Calculated properties

At the HSE06 hybrid DFT level, Ca+Nb co-substituted HfO$_{2}$ with the tetragonal P42/nmc structure (cation-site fractions: 6.25% Ca, 12.5% Nb) (stress-free, Hf$_{26}$Nb$_{4}$Ca$_{2}$O$_{64}$ SQS supercell, one configuration) (remark: the same calculation in r2SCAN+rVV10 missed its lab check; the tetragonal cell is distorted, and is tetragonal only on average; the cell is held, and may deform if free) shows a mean strain-clamped static permittivity, electronic plus ionic of 49.4, a smallest principal component of the clamped static dielectric tensor of 18.6, an intermediate principal static dielectric constant at constant strain of 42.7 and a highest principal static relative permittivity at constant strain of 86.9.
According to r2SCAN+rVV10, Pr-doped monoclinic ZrO$_{2}$ (P21/c) with Pr on 12.5% of cation sites and charge-compensating vacancies on 3.12% of O sites (stress-free, Zr$_{28}$Pr$_{4}$O$_{62}$ SQS supercell, one configuration) has a mean strain-clamped static permittivity, electronic plus ionic of 20.3, a smallest principal component of the clamped static dielectric tensor of 17.3, an intermediate principal static dielectric constant at constant strain of 21.0 and a highest principal static relative permittivity at constant strain of 22.6.
At the r2SCAN meta-GGA level, scandium- and hydrogen-doped tetragonal ZrO$_{2}$ (space group P42/nmc) with Sc on 3.12% of the cation sites and H on 1.56% of the anion sites (stress-free, Zr$_{31}$ScO$_{63}$H SQS supercell, one configuration) (remark: the same calculation in r2SCAN+rVV10 missed its lab check) shows a mean strain-clamped static permittivity, electronic plus ionic of 54.9, a smallest principal component of the clamped static dielectric tensor of 18.3, an intermediate principal static dielectric constant at constant strain of 72.3 and a highest principal static relative permittivity at constant strain of 74.0.
According to DFT-LDA, the 8-formula-unit perovskite BaTiO$_{3}$ cell containing 1 Mg and 2 Nb in place of Ti atoms (lowest-energy config. found, zero-stress cell, s.g. Cm, pc axes a ≤ b ≤ c, monodomain, const. strain, 0 K) (remark: the same calculation in r2SCAN+rVV10 missed its lab check; the cell is polar, so this may be a frozen ferroelectric's response) has an isotropic average of the static dielectric tensor of 88.4, an a-axis static dielectric constant of 89.0, a static relative permittivity along the b axis of 89.0 and a static dielectric constant along c of 87.2.
According to HSE06 hybrid DFT, polar orthorhombic (Pca21) HfO2 with Ca on 3.12% of the cation sites and W on 3.12% of the cation sites (stress-free, one quasi-random Hf30CaWO64 cell) has a mean strain-clamped static permittivity, electronic plus ionic of 21.8, an ε$_{11}$^S (static, a = long axis) of 19.0, an ε$_{22}$^S (static) of 23.5 and a static dielectric tensor component ε$_{33}$ at fixed strain, with 3 along the polar axis c of 22.9.
According to HSE06 hybrid DFT, Pca2₁ ZrO$_{2}$ with 6.25% Sc on cation sites and 3.12% H on anion sites (stress-free, Zr$_{30}$Sc$_{2}$O$_{62}$H$_{2}$ SQS supercell, one configuration) has a mean strain-clamped static permittivity, electronic plus ionic of 24.1, an ε$_{11}$^S (static, a = long axis) of 20.5, an ε$_{22}$^S (static) of 25.5 and a static dielectric tensor component ε$_{33}$ at fixed strain, with 3 along the polar axis c of 26.3.
At the r2SCAN+rVV10 level, tetragonal P42/nmc HfO$_{2}$ with Lu substituting 6.25% of the cation sites and charge-compensating vacancies on 1.56% of the O sites (polar-phase (111) in-plane lattice, ε$_{∥}$ = -2%, this phase in its lowest-energy epitaxial orientation, single quasirandom Hf$_{30}$Lu$_{2}$O$_{63}$ supercell) (remark: this method missed its lab check; the tetragonal cell is distorted, and is tetragonal only on average) shows a mean strain-clamped static permittivity, electronic plus ionic of 30.4, a static permittivity normal to the film at fixed strain, with its fourfold axis at about 55° to the film's normal of 29.2, a smallest principal component of the clamped static dielectric tensor of 18.4, an intermediate principal static dielectric constant at constant strain of 34.3 and a highest principal static relative permittivity at constant strain of 38.5.
According to DFT (PBEsol), polar orthorhombic (Pca21) HfO2 with Y on 3.12% of the cation sites and F on 1.56% of the anion sites (stress-free, one quasi-random Hf31YO63F cell) has a mean strain-clamped static permittivity, electronic plus ionic of 22.1, an ε$_{11}$^S (static, a = long axis) of 19.7, an ε$_{22}$^S (static) of 24.3 and a static dielectric tensor component ε$_{33}$ at fixed strain, with 3 along the polar axis c of 22.3.
According to DFT-LDA, HfO$_{2}$ in the polar orthorhombic Pca2_1 structure with Ca replacing 3.12% of the cations and O vacancies on 1.56% (compensating) and 1.56% (uncompensated) of the O sites (stress-free, Hf$_{31}$CaO$_{62}$ SQS supercell, one configuration) (remark: not checked against measurements) has a mean strain-clamped static permittivity, electronic plus ionic of 21.2, an orientationally averaged ε$_{∞}$ of 5.29, an ε$_{11}$^S (static, a = long axis) of 18.9, an ε$_{22}$^S (static) of 23.0 and a static dielectric tensor component ε$_{33}$ at fixed strain, with 3 along the polar axis c of 21.8.
At the r2SCAN+rVV10 with PBEsol's Born charges and ε∞ level, rutile-type TiO$_{2}$ with 2 substitutional La on the Ti sublattice and 1 vacancy on the O sublattice per 16-formula-unit cell (most stable configuration found, fully relaxed cell, P1 symmetry, parent rutile axes a ≤ b, monodomain response at 0 K and fixed strain) (remark: this method missed its lab check; the rutile cell is partly reconstructed; the rutile cell can't hold a distortion that may lower it; another form of the cell is lower in this method; the cell is polar, so this may be a frozen ferroelectric's response; undoped rutile TiO2 comes out much too soft) shows an isotropic average of the static dielectric tensor of 69.5 and an a-axis static dielectric constant of 68.1.
At the HSE06 hybrid DFT level, monoclinic (P21/c) HfO2 with Tb on 18.8% of the cation sites and compensating vacancies on 4.69% of the O sites (stress-free, one quasi-random Hf26Tb6O61 cell) shows a mean strain-clamped static permittivity, electronic plus ionic of 16.7, a smallest principal component of the clamped static dielectric tensor of 14.9, an intermediate principal static dielectric constant at constant strain of 17.1 and a highest principal static relative permittivity at constant strain of 18.0.
At the DFT-LDA level, Hf$_{0.5}$Zr$_{0.5}$O$_{2}$ in the monoclinic P21/c phase with cation-site fractions of 12.5% La and 6.25% Ti and a compensating O-site vacancy fraction of 3.12% (stress-free, Hf$_{13}$Zr$_{13}$La$_{4}$Ti$_{2}$O$_{62}$ SQS supercell, one configuration) shows a mean strain-clamped static permittivity, electronic plus ionic of 21.9, a smallest principal component of the clamped static dielectric tensor of 17.6, an intermediate principal static dielectric constant at constant strain of 22.5 and a highest principal static relative permittivity at constant strain of 25.8.
According to HSE06 hybrid DFT, O-deficient Mg-doped monoclinic HfO$_{2}$ (P21/c), 3.12% of cations replaced by Mg, 1.56% of O sites vacant to balance the dopant and 3.12% more vacant and uncompensated (stress-free, Hf$_{31}$MgO$_{61}$ SQS supercell, one configuration) (remark: not checked against measurements) has a mean strain-clamped static permittivity, electronic plus ionic of 17.0, an orientationally averaged ε$_{∞}$ of 4.53, a smallest principal component of the clamped static dielectric tensor of 14.4, an intermediate principal static dielectric constant at constant strain of 17.5 and a highest principal static relative permittivity at constant strain of 19.0.
According to DFT (PBEsol), tetragonal (P42/nmc) Hf0.5Zr0.5O2 with Ga on 3.12% of the cation sites and F on 1.56% of the anion sites (stress-free, one quasi-random Zr16Hf15GaO63F cell) (remark: the same calculation in r2SCAN+rVV10 missed its lab check; functionals disagree widely) has a mean strain-clamped static permittivity, electronic plus ionic of 61.5, a smallest principal component of the clamped static dielectric tensor of 19.0, an intermediate principal static dielectric constant at constant strain of 77.1 and a highest principal static relative permittivity at constant strain of 88.5.
According to r2SCAN meta-GGA, tetragonal (P42/nmc) ZrO2 with Y on 6.25% of the cation sites and W on 3.12% of the cation sites (stress-free, one quasi-random Zr29Y2WO64 cell) (remark: the same calculation in r2SCAN+rVV10 missed its lab check) has a mean strain-clamped static permittivity, electronic plus ionic of 45.4, a smallest principal component of the clamped static dielectric tensor of 22.1, an intermediate principal static dielectric constant at constant strain of 49.9 and a highest principal static relative permittivity at constant strain of 64.2.
According to DFT (PBEsol), KNbO$_{3}$ with the perovskite structure ((111) film, ε$_{∥}$ = +2% (biaxial), Cm, pc axes a ≤ b ≤ c, single domain at 0 K, clamped) (remark: the same calculation in r2SCAN+rVV10 missed its lab check; the cell is polar, so this may be a frozen ferroelectric's response) has an isotropic average of the static dielectric tensor of 31.1, a static out-of-plane permittivity of 31.5, an a-axis static dielectric constant of 30.9, a static relative permittivity along the b axis of 31.1 and a static dielectric constant along c of 31.1.